## Hf₂Ge (I4/mcm, no. 140), uniaxial strain ε = +4.5% along [100]
hybrid DFT (HSE06) results
remark: doubtful
DOS near EF (about ±0.2 eV): 0.311 states/eV per atom

## TaLu₆O₁₂ (R-3, no. 148)
DFT-PBEsol results
bulk modulus B0: 171 GPa

## Ge₂S₃Te (Pm, no. 6), using the Hf₂S₃Te cell parameters
rVV10 results
remark: without LO-TO splitting
maximum zone-center phonon frequency (no LO-TO splitting): 295 cm-1

## CuLi₂ (P4/mmm, no. 123), using the Ag₂Cu cell parameters
optB86b-vdW results
DOS near EF (about ±0.2 eV): 0.380 states/eV per atom

## Ga₆P₃As₂Sb (Pmm2, no. 25)
r2SCAN+D3(BJ) results
volume: 22.1 Å³ per atom

## AlScBi₂O₆ (R3, no. 146)
DFT (r2SCAN) results
shear modulus (VRH average): 58.22 GPa
Hill Young's modulus EH: 149.7 GPa
max. Γ phonon freq. (computed cell): 712.5 cm-1
ΔH_mix relative to BiAlO₃ (R3c) and BiScO₃ (R3c): 9.410 meV atom⁻¹
VRH Poisson's ratio: 0.285
polycrystalline longitudinal elastic wave velocity vl: 4.977 km s⁻¹

## B₄PAsSb₂ (R3m, no. 160), uniaxial strain ε = -0.5% along [11-20]
DSH results
calculated electronic band gap: 1.02 eV

## Al₆Cu₂RhPt₃ (I4mm, no. 107), biaxial ε∥ = -1%, (001) plane
PET-OMat-S (machine-learned potential) results
volume: 14.0 Å³ per atom

## SrScPt2Zn (I-4m2)
DFT (r2SCAN) results
formation energy: -0.97 eV per atom

## Ca₂BaI₂Br₄ (C2, no. 5)
DFT (r2SCAN) results
electron effective mass m*: 0.84 mₑ

## TaTiMo2 (C2/m)
optB88-vdW results
DOS near EF (about ±0.2 eV): 1.116 states/eV per atom
⟨vF⟩: 4.568 10⁵ m/s

## RhRuZrSc (F-43m, no. 216)
hybrid DFT (HSE06) results
elastic stiffness constant C44: 73.75 GPa
VRH Poisson's ratio: 0.292
polycrystalline longitudinal elastic wave velocity vl: 5.875 km s⁻¹
vt (polycrystal): 3.183 km s⁻¹
θD^el: 412.7 K

## Mg₄SSeTe₂ (P3m1, no. 156)
PET-OMAD-S (machine-learned potential) results
remark: without LO-TO splitting
maximum zone-center phonon frequency (no LO-TO splitting): 355 cm-1

## Al₂Au₂SeTe₃ (P3m1, no. 156)
rVV10 results
formation energy: -0.14 eV per atom

## rutile-type OsO₂, +5.4% shear, axes [110] and [001]
hybrid DFT (HSE06) results
DOS near EF (about ±0.2 eV): 0.183 states/eV per atom

## Co₂RuScC (P4/mmm, no. 123)
PET-OMat-S (machine-learned potential) results
volume: 11.9 Å³ per atom